hydrogen-passivated Si(111) surface with one H per outermost Si atom, Ru atom (in H2O4Ru; bonded to 4 O, and to 3 Si of the surface) of reacted RuO4 (split into Ru (on Si), 2 × OH (with H from the slab, on Si) and 2 × O (on Si)), coverage 0.87 per nm²; HSE06 ΔSCF on r2SCAN+rVV10 geometries (remark: not checked against measurements; other products may be lower; less sure, as electrons probably drifted into a level that the hole pulls down; less sure for a transition metal in a compound); Ru 3d5/2 binding energy shift relative to Ru bonded to 4 O in gas-phase RuO$_4$: -13.04 eV
dried amorphous SiO$_2$ surface with strained, exposed Si and a free OH density of 1.4 nm⁻², Ru atom (bonded to H and 10 C) of intact adsorbed (2,4-dimethylpentadienyl)(ethylcyclopentadienyl)ruthenium, coverage 0.69 per nm²; HSE06 ΔSCF on r2SCAN+rVV10 geometries (remark: not checked against measurements; one small patch, and a learned potential made the glass; the surface is metastable, as it has a lower form; less sure for a transition metal in a compound); core-level Ru 3d5/2 binding-energy shift (relative to Ru bonded to 10 C in gaseous Ru(EtCp)(dmpd)): 2.04 eV
clean (100) surface of TiN, Ru atom (bonded to 7 C) of intact adsorbed tricarbonyl(1,3-cyclohexadiene)ruthenium, coverage 0.86 per nm²; RPBE ΔSCF on r2SCAN+rVV10 geometries (remark: not checked against measurements; less sure for a transition metal in a compound); core-level Ru 3d5/2 binding-energy shift (relative to Ru bonded to 7 C in gaseous Ru(chd)(CO)3, after adding the adsorbate-free surface's work function): -2.88 eV
clean (110) surface of RuAl, surface Ru atom (bonded to 6 Al and 4 Ru, and to Ti and I of the adsorbate; 0.1 Å above the adsorbate-free surface's top heavy atom; one of 2 alike) beside reacted TiI4 (split into I3Ti (on Al and Ru) and I (on Al and Ru)), coverage 1.00 per nm²; RPBE ΔSCF on r2SCAN+rVV10 geometries (remark: its lab check passed, but had no case like this; other products may be lower); binding energy offset of the ruthenium 3d5/2 photoemission peak from the substrate's own peak: 0.45 eV
Mo(110), with half a layer of O in threefold hollows (2×1), Ru atom (in O4Ru; bonded to 4 O, and to 2 Mo of the surface) of reacted RuO4 (split into O3Ru (on Mo) and O (on Mo)), coverage 0.89 per nm²; RPBE ΔSCF on r2SCAN+rVV10 geometries (remark: not checked against measurements; other products may be lower; less sure for a transition metal in a compound); ΔBE(Ru 3d5/2) vs. Ru bonded to 4 O in gas-phase RuO$_4$, after adding the work function Φ of the adsorbate-free surface: -9.13 eV
adsorbate-free Rh(111), Ru atom (bonded to 4 O, and to Rh of the surface) of intact adsorbed RuO4, coverage 1.01 per nm²; r2SCAN ΔSCF on r2SCAN+rVV10 geometries (remark: not checked against measurements; partly dissociated, with a bond stretched by over 18%; at best metastable, as a reacted form is lower; less sure for a transition metal in a compound); ΔBE(Ru 3d5/2) vs. Ru bonded to 4 O in gas-phase RuO$_4$, after adding the work function Φ of the adsorbate-free surface: -8.71 eV; initial-state Ru 3d5/2 CLS vs Ru bonded to 4 O in RuO$_4$(g), after adding Φ of the adsorbate-free surface: -4.34 eV; final-state (FS) term of the Ru 3d5/2 CLS (ref. Ru bound to 4 O in RuO$_4$ gas, adsorbate-free surface WF added): -4.37 eV
Ru(0001) with 1 ML of H in fcc sites, Ru atom (in HO4Ru; bonded to 4 O) of reacted RuO4 (turned into HO4Ru (with H from the slab, on Ru)), coverage 0.99 per nm²; RPBE ΔSCF on r2SCAN+rVV10 geometries (remark: not checked against measurements; other products may be lower; less sure for a transition metal in a compound); ΔBE(Ru 3d5/2) vs. Ru bonded to 4 O in gas-phase RuO$_4$, after adding the work function Φ of the adsorbate-free surface: -7.52 eV
bare Ir(111), Ru atom (in C14H17Ru; bonded to 6 C, and to 3 Ir of the surface) of reacted Ru(EtCp)2 (split into C14H17Ru (on Ir) and H (on Ir)), coverage 0.98 per nm²; RPBE ΔSCF on r2SCAN+rVV10 geometries (remark: not checked against measurements; other products may be lower; less sure for a transition metal in a compound); core-level Ru 3d5/2 binding-energy shift (relative to Ru bonded to 10 C in gaseous Ru(EtCp)2, after adding the adsorbate-free surface's work function): -0.09 eV